Computed values

r²SCAN predicts that Hf15TiIr8 (space group R-3m) has a density of states within about 0.4 eV of the Fermi energy of 0.806 states/eV per atom.

N12 gives substitutional zinc on the indium site (Zn_In) in Ti5In2N3 (space group R-3m) (sublattice concentration 1/8) a density of states within about 0.4 eV of the Fermi energy of 0.528 states/eV per atom.

LDA predicts that Mg2Al3B10 (space group P6/mmm) has a density of states within about 0.4 eV of the Fermi energy of 0.103 states/eV per atom.

optB88-vdW predicts that La2Rh4GaSn3 (space group P-4m2) has a density of states within about 0.4 eV of the Fermi energy of 0.724 states/eV per atom.